Calculated properties

Crystal; Space group; Case; measured; Theory; Result
O6 Sn5 Zn1; Pm; at 2.5 GPa; -; r²SCAN+D3(BJ); "density 6.886 g/cm³; mean distance to the nearest neighbour 2.082 Å; mean distance from the Zn site to its 3 nearest neighbours 1.986 Å"
MgAgN; F-43m; -; -; PBE; "density 5.760 g/cm³; mean distance to the nearest neighbour 2.392 Å; lattice constant a 5.524 Å; mean distance from the Ag site to its 4 nearest neighbours 2.392 Å"
TiAl2; I4/mmm; -; TiAl2 (I41/amd): density 3.512 g/cm³ (X-ray density); PBE; "density 3.465 g/cm³; mean distance to the nearest neighbour 2.807 Å; lattice constant a 2.882 Å; lattice constant c 11.75 Å; mean distance from the Ti site to its 10 nearest neighbours 2.822 Å"
As1 In2 Sb1; P3m1; -; -; PBEsol; "density 5.642 g/cm³; mean distance to the nearest neighbour 2.693 Å; lattice constant a 4.460 Å; lattice constant c 21.85 Å; mean distance from the In site to its 4 nearest neighbours 2.733 Å"